formula	functional	remark	result
an O vacancy holding one H in amorphous In-Al-Zn oxide (In:Al:Zn = 3:1:2)	HISS	a learned potential made the glass; not checked against measurements; leaves out levels buried in the valence band; some of its traps are shallow in r2SCAN, and may ionise in a larger cell	standard deviation across sites of the occupied Kohn–Sham defect state energy, in the -1 charge state 0.31 eV
vacant O site in amorphous In–Hf–Zn oxide (In:Hf:Zn = 3:1:2)	HISS	a learned potential made the glass; leaves out levels buried in the valence band; some of its traps are shallow in r2SCAN, and may ionise in a larger cell	standard deviation across sites of the occupied Kohn–Sham defect state energy, in the 0 charge state 0.56 eV